First-principles data

| crystal | symmetry | case | theory | remark | result |
|---|---|---|---|---|---|
| η-Sn₄Au | Ccce, no. 68 | ε_biax = +0.8% in the (010) plane | SevenNet-l3i5 (machine-learned potential) | - | wavenumber of the lowest-lying optical phonon at the Brillouin zone centre (negative if imaginary) 23.32 cm-1 |
| Ti₄CN₂O | P2/m, no. 10 | - | r²SCAN | - | E_f -2.0 eV per atom |
| HfSnO₃ | P2₁/m, no. 11 | - | GGA-PBEsol | - | E_f -2.7 eV per atom |
| LiTaIrAl | F-43m | +3% biaxial strain in the (001) plane | GGA-PBEsol | doubtful | average high-frequency dielectric constant 21.54; isotropically averaged refractive index n(λ → ∞) 4.641 |
| MoP₄ | C2/c, no. 15 | - | GGA-PBEsol | - | E_f -0.4 eV per atom |
| Al5As4Sb | I-4m2 | - | PET-OMat-S+D3(BJ) (machine-learned potential) | without LO-TO splitting | highest Γ-point phonon frequency 385 cm-1 |
| Nb₃Ta₄ | P6/mmm, no. 191 | -3.6% (0001) biaxial strain, out-of-plane dimension fixed | r²SCAN | - | electronic DOS in a window of about ±0.2 eV centered on the Fermi energy 0.737 states/eV per atom; E_strain 69.41 meV per atom; mean in-plane stress (negative in compression) -18.79 GPa |
| B₃NP₂ | Imm2, no. 44 | - | r²SCAN | - | E_f -0.4 eV per atom |
| MoKCs₂Cl₆ | Fm3̄m, no. 225 | - | HSE06 | - | maximum site-projected spin moment 2.300 μB |
| ordered Hf₀.₅Zr₀.₅Al | Amm2, no. 38 | - | GGA-PBEsol | without LO-TO splitting | highest Γ-point phonon frequency 398 cm-1 |
| Sn₂ZnMnO₆ | R3, no. 146 | - | HSE06 | - | ρ 6.421 g cm⁻³; ⟨dNN⟩ 2.043 Å; cell length a 5.328 Å; lattice parameter c 14.32 Å; average of the 6 shortest interatomic distances from the Mn site 2.223 Å |
| Bi₃AsSe₆ | R3m, no. 160 | - | HSE06+D3(BJ) | - | theoretical band-gap energy 0.6 eV |